{"compound": "gas-phase dissociative ionization e⁻ + i-C4H10 → iBu + H⁺ + 2 e⁻", "system": "parent molecule: isobutane", "method": "CCSD(T)//ωB97X-D3(BJ)", "thermochemical threshold at 0 K [eV]": 17.92}
{"compound": "the gas-phase dissociative ionization e⁻ + InCl3(thf) → InCl3 + THF⁺ + 2 e⁻", "system": "thf: tetrahydrofuran", "method": "B2GP-PLYP-D3(BJ)//ωB97X-D3(BJ)", "remark": "not checked against measurements", "thermochemical threshold at 0 K [eV]": 10.57}
{"compound": "gas-phase ion-pair formation e⁻ + PH2(NEt2) → PH(NEt2)⁺ + H⁻ + e⁻", "method": "B2GP-PLYP-D3(BJ)//ωB97X-D3(BJ)", "remark": "not checked against measurements", "thermochemical threshold at 0 K [eV]": 8.93}
{"compound": "gas-phase dissociative electron attachment e⁻ + Ni(dmap)2 → Ni(dmap) + dmap⁻", "system": "dmap: 1-dimethylamino-2-propoxo", "method": "r²SCAN-D4//ωB97X-D3(BJ)", "remark": "not checked against measurements", "thermochemical threshold at 0 K [eV]": 2.94}